DFT results

[r²SCAN] AgZn2Al (Pmmn): volume = 15.4 Å³/atom